First-principles data

With DFT (PBEsol), we obtain for a (100) surface slab of Br2HTl (around 7 Å in thickness, indices relative to the ordered structure's axes) an ionization potential of 6.1 eV.